{"formula": "amorphous InGaZnO4 generated with a cooling rate of 3 K/ps", "case": "Ga atom (bonded to 4 O; 3.68 Å from the defect) at an O vacancy holding two H (charge 0; as two H on metals; the missing O was bonded to 2 In, 1 Ga and 1 Zn; nearest metals Ga at 1.7 Å, Zn at 2.0 Å, In at 2.2 Å, In at 2.6 Å and Zn at 3.3 Å)", "xc": "r²SCAN", "remark": "such values missed their lab check; a learned potential made the glass", "quadrupole coupling C_Q of ⁷¹Ga [MHz]": -17.9, "field-gradient asymmetry η": 0.19}
{"formula": "SiO2 (amorphous, OH coverage 4.1 nm⁻²)", "case": "reaction O-H* + SiH2I2 → O-SiHI2* + H2 (first ligand exchange), 1.45 nm² cell", "xc": "rev-vdW-DF2//r2SCAN+rVV10", "remark": "not checked against measurements; one patch of a glass that a learned potential made", "adsorption energy before reaction (negative if bound) [eV]": -0.73, "reaction energy (from the separated reactants to the separated products) [eV]": -1.17, "reaction energy (from the separated reactants to the separated products, at the best site found) [eV]": -1.36, "reaction energy (from the separated reactants to the adsorbed products, before desorption) [eV]": -1.25, "desorption energy of the gaseous product [eV]": 0.08}